Simulation summary

| Crystal | Method | Effective mass of electrons [m_0] | observed |
|---|---|---|---|
| monoclinic As2Zn | r2SCAN+rVV10 | 0.17 | electron mass 0.35 m_e (monoclinic) |